formula & system & theory & remark & result \\
\hline
Si(110) surface with each topmost Si atom capped by one hydrogen atom & reaction Si-H* + Si3H8 → Si-SiH2(SiH3)* + SiH4, cell footprint 1.25 nm², gas pressure set to 10 Pa & transition-state theory on ωB97M-V//r2SCAN+rVV10 & r2SCAN+rVV10 missed its lab check on sticking probabilities; with estimated vibrations & base-10 logarithm of the unimolecular rate constant from the adsorbed state in s⁻¹ at 250 °C -14.6 \\
bare W(110) & reaction Hf(NMe2)4 → C8H23HfN4* + H* (by C-H scission; Hf(NMe2)4 = tetrakis(dimethylamido)hafnium) at a full inhibitor layer of (dimethylamino)dimethyl(octyl)silane (bound by SiMe2(nOct)(NMe2) → SiC11H26N* + CH3*; 1.3 per nm²), 1.48 nm² cell, gas at 10 Pa & transition-state theory on optB88-vdW//r2SCAN+rVV10 & not checked against measurements; with estimated vibrations & log10 of the reactive sticking probability at 250 °C -10.5 \\
clean (0001) facet of Ru & reaction Co(iPr-amd)2 → Co(iPr-amd)* + iPr-amd* (Co(iPr-amd)2 = bis(N,N'-diisopropylacetamidinato)cobalt), 1.57 nm² surface unit cell & r2SCAN+rVV10 & crowded by its periodic images & Bader charge on the reacting Ru atom in the transition state -0.09 e; Bader charge on the reacting Co atom in the transition state 0.64 e \\
amorphous HfO2 film surface with an areal OH density of 6.7/nm² & bis(ethylcyclopentadienyl)ruthenium adsorbed on a full inhibitor layer of bis(dimethylamino)dimethylsilane (bound by SiMe2(NMe2)2 + H* → SiC4H12N* + C2H7N; 1.7 per nm²), less one molecule per cell,, 1.19 nm² surface unit cell & r2SCAN+rVV10 & one patch of a glass that a learned potential made & shortest adsorbate–surface C–H distance (C of the adsorbate, H of the surface) 2.19 angstrom; h(Ru) of the precursor above the uppermost heavy atom of the unperturbed layer -0.8 angstrom \\
amorphous Si3N4 with 4.3 NH2 and 4.3 NH per nm² & bis(ethylcyclopentadienyl)ruthenium adsorbed on a full inhibitor layer of octylphosphonic acid (bound by OctPO3H2 + NH2* → PC8H18O3* + NH3; 4.3 per nm²), less one molecule per cell,, 1.16 nm² cell & HSE06-D3(BJ)//r2SCAN+rVV10 & not checked against measurements; one patch of a glass that a learned potential made; the reference layer relaxed to a lower form; the slab has a lower form & adsorption energy of the intact molecule, negative when bound -0.62 eV \\
clean (100) facet of Cu & reaction Hf(NMe2)4 → Hf(NMe2)3* + NMe2* (Hf(NMe2)4 = tetrakis(dimethylamido)hafnium) at a full inhibitor layer of butanethiol (bound by BuSH → C4H9S* + ½ H2; 5.9 per nm²), cell footprint 1.01 nm², gas pressure set to 10 Pa & transition-state theory on r2SCAN+rVV10 & not checked against measurements; a surface atom is drawn up, over an unknown barrier; from a constrained structure, not a true saddle; its electronic state is in doubt; with estimated vibrations & log10 of the first-order pre-exponential factor for reaction of the adsorbed species in s⁻¹ at 250 °C 9.9; base-10 logarithm of the unimolecular rate constant from the adsorbed state in s⁻¹ at 250 °C -30.7 \\
clean (110) facet of Mo & reaction Si(OH)(OtBu)3 → Si(OtBu)3* + OH* (Si(OH)(OtBu)3 = tris(tert-butoxy)(hydroxy)silane) at a full inhibitor layer of butanethiol (bound by BuSH → C4H9S* + ½ H2; 5.9 per nm²), 1.54 nm² surface unit cell & r2SCAN+rVV10 & not checked against measurements; a structure isn't fully relaxed; a surface atom is drawn up, over an unknown barrier; from a constrained structure, not a true saddle & ETS relative to the separated reactants 8.91 eV; transition-state energy relative to the adsorbed state 9.56 eV; change in transition-state energy due to the inhibitor (inhibited − uninhibited, most favorable site on each) 10.81 eV \\
amorphous SiO2 film surface with an areal OH density of 4.1/nm² & reaction O-[C10H23Si]* + HfCp(NMe2)3 → O-Hf(C5H5)(NMe2)2* + [C10H23Si]NMe2 (HfCp(NMe2)3 = (cyclopentadienyl)tris(dimethylamido)hafnium) at a full inhibitor layer of (dimethylamino)dimethyl(octyl)silane (bound by SiMe2(nOct)(NMe2) + H* → SiC10H23* + C2H7N; 2.8 per nm²), cell footprint 1.45 nm², gas pressure set to 10 Pa & transition-state theory on ωB97M-V//r2SCAN+rVV10 & not checked against measurements; a higher saddle may lie on the way; a spectator ligand has slipped on or left its metal; an unconfirmed saddle; one patch of a glass that a learned potential made; the slab has a lower form; with estimated vibrations & log kb (base 10, backward reaction, s⁻¹) at 250 °C 10.4 \\
Co native oxide surface model: wurtzite CoO(0001), 5.7 OH/nm², all bridging & reaction C4H9S* + H2 → BuSH + H* at a full inhibitor layer of butanethiol (bound by BuSH + OH* → C4H9S* + H2O; 5.7 per nm²), cell footprint 1.40 nm², gas pressure set to 10 Pa & transition-state theory on r2SCAN+rVV10 & this method missed its lab check on layers' densities and losses; a higher saddle may lie on the way; an unconfirmed saddle; the reference surface relaxed to a lower form; the surface rearranged as it relaxed & log₁₀ of the net reaction rate per surface site (s⁻¹) at 150 °C, side reactions ignored -13.2; log₁₀ of the net reaction rate per surface site (s⁻¹) at 250 °C, side reactions ignored -9.6; log₁₀ of the net reaction rate per surface site (s⁻¹) at 350 °C, side reactions ignored -7.6; log₁₀ of the net reaction rate per surface site (s⁻¹) at 450 °C, side reactions ignored -6.2 \\
native oxide of molybdenum, modeled as amorphous MoO3 with 4.1 OH per nm² & reaction O-H* + HfCl4 → O-HfCl3* + HCl at a full inhibitor layer of bis(dimethylamino)dimethylsilane (bound by SiMe2(NMe2)2 + H* → SiC4H12N* + C2H7N; 2.0 per nm²), less one molecule per cell,, 1.46 nm² surface unit cell & optB88-vdW//r2SCAN+rVV10 & not checked against measurements; one patch of a glass that a learned potential made & reaction energy to the adsorbed products, relative to the separated reactants -0.82 eV; reaction energy to the fully separated products, referenced to the separated reactants -0.44 eV \\
TiN(100) (clean surface) & MoO2Cl2 adsorbed on a full inhibitor layer of 2,2,6,6-tetramethyl-3,5-heptanedione (enol) (bound by Hthd → C11H19O2* + ½ H2; 1.7 per nm²), less one molecule per cell,, 1.78 nm² surface unit cell & r2SCAN+rVV10 & its electronic state is in doubt & shortest adsorbate–surface O–Ti distance (O of the adsorbate, Ti of the surface) 1.90 angstrom; shortest adsorbate–surface Mo–N distance (Mo of the adsorbate, N of the surface) 2.04 angstrom; h(Mo) of the precursor above the uppermost heavy atom of the unperturbed layer -3.6 angstrom; net Bader charge of the adsorbed molecule -1.68 e \\
bare Rh(111) & reaction MoCl5 → MoCl4* + Cl* at a full inhibitor layer of (dimethylamino)trimethylsilane (bound by SiMe3(NMe2) → SiC5H14N* + ½ H2; 2.0 per nm²), 0.99 nm² cell, gas at 10 Pa & transition-state theory on r2SCAN+rVV10 & not checked against measurements; an unconfirmed saddle; r2SCAN+rVV10's magnetism here may be an artefact; the inhibitors move aside, over an unknown barrier; with estimated vibrations & Arrhenius activation energy Ea with the adsorbed state as initial state, T = 400 °C 0.35 eV; log10 of the first-order pre-exponential factor for reaction of the adsorbed species in s⁻¹ at 400 °C 13.2; base-10 logarithm of the unimolecular rate constant from the adsorbed state in s⁻¹ at 400 °C 10.6; log kb (base 10, backward reaction, s⁻¹) at 400 °C 12.7; log10 of the forward turnover frequency in s⁻¹ at 400 °C, neglecting the reverse reaction 4.1 \\
clean (0001) facet of Co & reaction [C4H9S]* + MoCl5 → Cl* + [C4H9S]MoCl4 at a full inhibitor layer of butanethiol (bound by BuSH → C4H9S* + ½ H2; 6.1 per nm²), 1.47 nm² surface unit cell & rev-vdW-DF2//r2SCAN+rVV10 & not checked against measurements; a higher saddle may lie on the way; an inhibitor lifts off the surface, over an unknown barrier; from a constrained structure, not a true saddle; includes a rearrangement of the surface; the top may be a constrained point on the way into the layer & ETS relative to the separated reactants 1.89 eV \\